slab model of the tetragonal ZrO<sub>2</sub> (100) surface (P42/nmc, free-standing, 8 cation layers), indexed with a = 3.6 Å, b = 3.6 Å, c = 5.2 Å, 1 × (3 O → 2 N) per face per 37 Å² cell
functional: r²SCAN+rVV10
remark: not checked against measurements; it may have no barrier to the lower form; only metastable
avg. bond length of surface O (CN = 2): 2.04 Å
Bader partial charge averaged over surface oxygen atoms bridging 2 cations: -1.35 e
avg. bond length of surface O (CN = 3): 2.13 Å
Bader partial charge averaged over surface oxygen atoms bridging 3 cations: -1.33 e